{"compound": "metathesis reaction BBr₃ + BH₃ → BHBr₂ + BH₂Br in the gas phase", "method": "CCSD(T)//ωB97X-D3(BJ)", "remark": "not checked against measurements; its basis overbinds saddles with such heavy atoms, so the barrier is probably too low", "transition-state enthalpy at 298 K (relative to the separated reactants, singlet path, step 1 of 2) [kJ/mol]": -8.9}
{"compound": "the gas-phase ligand exchange RhCp(CO)2 + AlCl3 → RhCl(CO)2 + AlCpCl2", "method": "r2SCAN-D4//ωB97X-D3(BJ)", "remark": "not checked against measurements", "transition-state enthalpy at 298 K (relative to the separated reactants, singlet path, step 1 of 2) [kJ/mol]": 11.9}
{"compound": "gas-phase reaction between GeH₄ and GeH₂ yielding the insertion product GeH₃GeH₃", "method": "CCSD(T)//ωB97X-D3(BJ)", "remark": "the same calculation in ωB97M-V missed its lab check on activation energies; part of the path wasn't followed, so the barrier may be higher; its basis overbinds saddles with such heavy atoms, so the barrier is probably too low", "transition-state enthalpy at 298 K (relative to the separated reactants, singlet path) [kJ/mol]": -28.3}
{"compound": "the gas-phase insertion TiBr4 + SiCl2 → Ti(SiBrCl2)Br3", "method": "ωB97M-V//ωB97X-D3(BJ)", "remark": "this method missed its lab check on activation energies; part of the path wasn't followed, so the barrier may be higher", "transition-state enthalpy at 298 K (relative to the separated reactants, singlet path) [kJ/mol]": 26.5}
{"compound": "gas-phase addition reaction of MoO₂Cl₂ with HCHO giving Mo(HCOO)(OH)Cl₂", "method": "r2SCAN-D4//ωB97X-D3(BJ)", "remark": "not checked against measurements", "transition-state enthalpy at 298 K (relative to the separated reactants, singlet path, step 1 of 2) [kJ/mol]": 48.9}
{"compound": "the gas-phase ligand exchange MoO2F2 + AlH(CH3)2 → MoH(O)2F + Al(CH3)2F", "method": "PW6B95-D3(BJ)//ωB97X-D3(BJ)", "remark": "not checked against measurements", "transition-state enthalpy at 298 K (relative to the separated reactants, singlet path, step 2 of 2) [kJ/mol]": -118.0}
{"compound": "the gas-phase oxidative addition RhCl(PF3)2 + H2 → RhH2Cl(PF3)2", "method": "CCSD(T)//ωB97X-D3(BJ)", "remark": "the same calculation in ωB97M-V missed its lab check on activation energies; its basis overbinds saddles with such heavy atoms, so the barrier is probably too low", "transition-state enthalpy at 298 K (relative to the separated reactants, singlet path, step 2 of 2) [kJ/mol]": -42.4}
{"compound": "the gas-phase ligand exchange TiCl4 + Al(CH3)3 → Ti(CH3)Cl3 + Al(CH3)2Cl", "method": "ωB97M-V//ωB97X-D3(BJ)", "remark": "not checked against measurements", "transition-state enthalpy at 298 K (relative to the separated reactants, singlet path, step 2 of 2) [kJ/mol]": -22.8}
{"compound": "metathesis reaction TiCl₄ + SiH₂Cl₂ → TiHCl₃ + SiHCl₃ in the gas phase", "method": "PBE0-D3(BJ)//ωB97X-D3(BJ)", "remark": "not checked against measurements; part of the path wasn't followed, so the barrier may be higher", "transition-state enthalpy at 298 K (relative to the separated reactants, singlet path) [kJ/mol]": 97.0}
{"compound": "gas-phase metathesis [Cu(acac)2] + AlH₃ → [CuH(acac)] + AlH₂(acac)", "system": "acac: acetylacetonate", "method": "PW6B95-D3(BJ)//ωB97X-D3(BJ)", "remark": "not checked against measurements; a far lower saddle may exist", "transition-state enthalpy at 298 K (relative to the separated reactants, doublet path, step 1 of 2) [kJ/mol]": -106.4}
{"compound": "metathesis reaction MoF₅ + BH₃ → MoHF₄ + BH₂F in the gas phase", "method": "PBE0-D3(BJ)//ωB97X-D3(BJ)", "remark": "not checked against measurements", "transition-state enthalpy at 298 K (relative to the separated reactants, doublet path, step 2 of 2) [kJ/mol]": -56.2}
{"compound": "gas-phase reaction Hf(CH3O)(MeCp)2(CH3) + cyclo[NHSiH2NHSiH2] → Hf(NHSiH2NHSiH2OCH3)(MeCp)2(CH3)", "system": "second reactant: a molecular model of a silazane ring of two Si; surface modeled: silicon nitride", "method": "PBE0-D3(BJ)//ωB97X-D3(BJ)", "remark": "not checked against measurements; a structure keeps a stray imaginary mode", "transition-state enthalpy at 298 K (relative to the separated reactants, singlet path, step 2 of 2) [kJ/mol]": -63.0}
{"compound": "the gas-phase oxidative addition Pt(CH3)2(CO) + H2 → PtH2(CH3)2(CO)", "method": "r2SCAN-D4//ωB97X-D3(BJ)", "remark": "the same calculation in ωB97M-V missed its lab check on activation energies; strong spin-orbit coupling is left out", "transition-state enthalpy at 298 K (relative to the separated reactants, triplet path, step 1 of 2) [kJ/mol]": 160.9}
{"compound": "gas-phase reaction Si(CH3)3(NHSi(CH3)3) + Si(NH2)4 → Si(CH3)3(NH2) + Si(CH3)3(NHSi(NH2)3)", "system": "second reactant: a molecular model of an amino group; surface modeled: silicon nitride", "method": "PBE0-D3(BJ)//ωB97X-D3(BJ)", "remark": "not checked against measurements; part of the path wasn't followed, so the barrier may be higher", "transition-state enthalpy at 298 K (relative to the separated reactants, singlet path) [kJ/mol]": 113.8}
{"compound": "gas-phase reaction Hf(CH3O)3Cp + HOSiH2OSiH2OH → Hf(OSiH2OSiH2OH)(CH3O)3 + CpH", "system": "path: direct proton transfer from the second OH; second reactant: a molecular model of a pair of neighbouring silanols; surface modeled: silica", "method": "ωB97M-V//ωB97X-D3(BJ)", "remark": "not checked against measurements", "transition-state enthalpy at 298 K (relative to the separated reactants, singlet path, step 2 of 2) [kJ/mol]": -15.0}
{"compound": "gas-phase addition reaction of MoO₂I₂ with BH₃ giving MoH(O)(BH₂O)I₂", "method": "PBE0-D3(BJ)//ωB97X-D3(BJ)", "remark": "not checked against measurements; one step's saddle wasn't found in DFT", "transition-state enthalpy at 298 K (relative to the separated reactants, singlet path, step 2 of 2) [kJ/mol]": -71.8}
{"compound": "the gas-phase insertion Ti(CH3)Cl3 + SiH2 → Ti(SiH2Cl)(CH3)Cl2", "method": "PBE0-D3(BJ)//ωB97X-D3(BJ)", "remark": "the same calculation in ωB97M-V missed its lab check on activation energies", "transition-state enthalpy at 298 K (relative to the separated reactants, singlet path, step 2 of 2) [kJ/mol]": -145.5}
{"compound": "vapor-phase oxidative addition (OA) step Fe(CO)₄ + H₂ → FeH₂(CO)₄", "method": "ωB97M-V//ωB97X-D3(BJ)", "remark": "this method missed its lab check on activation energies", "transition-state enthalpy at 298 K (relative to the separated reactants, singlet path, step 2 of 2) [kJ/mol]": -57.6}
{"compound": "gas-phase oxidative addition of HCl to Ru(dmbd)(CO)₂ to give RuH(dmbd)Cl(CO)₂", "system": "dmbd: 2,3-dimethylbutadiene", "method": "PW6B95-D3(BJ)//ωB97X-D3(BJ)", "remark": "the same calculation in ωB97M-V missed its lab check on activation energies; part of the path wasn't followed, so the barrier may be higher; one step's saddle wasn't found in DFT", "transition-state enthalpy at 298 K (relative to the separated reactants, singlet path, step 2 of 2) [kJ/mol]": -23.5}
{"compound": "metathesis reaction NbBr₅ + AlH₃ → NbHBr₄ + AlH₂Br in the gas phase", "method": "r2SCAN-D4//ωB97X-D3(BJ)", "remark": "not checked against measurements", "transition-state enthalpy at 298 K (relative to the separated reactants, singlet path, step 2 of 2) [kJ/mol]": -103.9}
{"compound": "metathesis reaction BCl₃ + AlI₃ → BCl₂I + AlClI₂ in the gas phase", "method": "r2SCAN-D4//ωB97X-D3(BJ)", "remark": "not checked against measurements", "transition-state enthalpy at 298 K (relative to the separated reactants, singlet path, step 2 of 2) [kJ/mol]": -4.1}
{"compound": "gas-phase reaction SiCl3(CH2CH2CH3) + Si(NH2)4 → Si(NH2)3(NHSiCl2(CH2CH2CH3)) + HCl", "system": "second reactant: a molecular model of an amino group; surface modeled: silicon nitride", "method": "PW6B95-D3(BJ)//ωB97X-D3(BJ)", "remark": "not checked against measurements", "transition-state enthalpy at 298 K (relative to the separated reactants, singlet path, step 1 of 2) [kJ/mol]": 22.9}
{"compound": "metathesis reaction TaF₅ + BCl₃ → TaClF₄ + BCl₂F in the gas phase", "method": "CCSD(T)//ωB97X-D3(BJ)", "remark": "not checked against measurements; its basis overbinds saddles with such heavy atoms, so the barrier is probably too low", "transition-state enthalpy at 298 K (relative to the separated reactants, singlet path, step 2 of 2) [kJ/mol]": -30.2}
{"compound": "the gas-phase ligand exchange WCl6 + BH3 → WHCl5 + BH2Cl", "method": "CCSD(T)//ωB97X-D3(BJ) (ωB97X-V for some structures)", "remark": "not checked against measurements; one step's saddle wasn't found in DFT; its basis overbinds saddles with such heavy atoms, so the barrier is probably too low", "transition-state enthalpy at 298 K (relative to the separated reactants, singlet path, step 1 of 2) [kJ/mol]": 21.7}
{"compound": "the gas-phase ligand exchange Ru(EtCp)2 + AlCl3 → Ru(EtCp)Cl + Al(EtCp)Cl2", "method": "ωB97M-V//ωB97X-D3(BJ)", "remark": "not checked against measurements", "transition-state enthalpy at 298 K (relative to the separated reactants, singlet path, step 1 of 2) [kJ/mol]": 45.3}
{"compound": "gas-phase ligand exchange Pt(CH3)2(cod) + AlH3 → PtH(CH3)(cod) + AlH2(CH3)", "system": "cod: 1,5-cyclooctadiene", "method": "PBE0-D3(BJ)//ωB97X-D3(BJ)", "remark": "not checked against measurements; one step's saddle wasn't found in DFT", "transition-state enthalpy at 298 K (relative to the separated reactants, singlet path, step 1 of 2) [kJ/mol]": -61.5}
{"compound": "gas-phase ligand exchange IrCp(CO)2 + AlH3 → IrH(CO)2 + AlH2Cp", "method": "ωB97M-V//ωB97X-D3(BJ)", "remark": "not checked against measurements; one step's saddle wasn't found in DFT", "transition-state enthalpy at 298 K (relative to the separated reactants, singlet path, step 1 of 2) [kJ/mol]": 38.3}
{"compound": "gas-phase ligand exchange MoCp(CO)2(NO) + AlCl3 → MoCl(CO)2(NO) + AlCpCl2", "method": "PBE0-D3(BJ)//ωB97X-D3(BJ)", "remark": "not checked against measurements", "transition-state enthalpy at 298 K (relative to the separated reactants, singlet path, step 1 of 2) [kJ/mol]": 23.7}
{"compound": "gas-phase ligand exchange CoCp2 + AlCl3 → CoCpCl + AlCpCl2", "method": "r2SCAN-D4//ωB97X-D3(BJ)", "remark": "not checked against measurements; spin-contaminated", "transition-state enthalpy at 298 K (relative to the separated reactants, doublet path, step 2 of 2) [kJ/mol]": -12.9}
{"compound": "Rh(CO)₂ + HCl abstraction channel of the gas-phase H + RhCl(CO)₂ reaction", "method": "CCSD(T)//ωB97X-D3(BJ)", "remark": "the same calculation in ωB97M-V missed its lab check on activation energies; the saddle lies below the separated products; part of the path wasn't followed, so the barrier may be higher; its basis overbinds saddles with such heavy atoms, so the barrier is probably too low", "transition-state enthalpy at 298 K (relative to the separated reactants, doublet path) [kJ/mol]": -112.5}
{"compound": "the gas-phase ligand exchange TiI4 + Al(C2H5)3 → Ti(C2H5)I3 + Al(C2H5)2I", "method": "ωB97M-V//ωB97X-D3(BJ)", "remark": "not checked against measurements", "transition-state enthalpy at 298 K (relative to the separated reactants, singlet path, step 1 of 2) [kJ/mol]": -13.1}
{"compound": "the gas-phase ligand exchange Ni(acac)2 + BH3 → NiH(acac) + BH2OC(CH3)(CHC(CH3)(O))", "system": "acac: acetylacetonate", "method": "PBE0-D3(BJ)//ωB97X-D3(BJ)", "remark": "not checked against measurements; a ground state's spin is unsure", "transition-state enthalpy at 298 K (relative to the separated reactants, triplet path, step 2 of 2) [kJ/mol]": 24.4}